First-principles data

Compound  Space group  Method  Result  expt.
Ga2Ge5Ir3  I4/mmm, No. 139  r2SCAN  density 10.85 g/cc; E_hull (compound itself excluded from the hull) -52 meV atom⁻¹; cohesive energy 5.01 eV/atom; density of states at the Fermi level 0.19 per eV per atom  -
zinc-blende beryllium selenide  -  r2SCAN+rVV10  density 4.28 g/cc; E_hull (compound itself excluded from the hull) -943 meV atom⁻¹; cohesive energy 4.24 eV/atom  density = 4.315 g/cm³ (sphalerite), cohesive energy = 725 kJ/mol (heats of formation)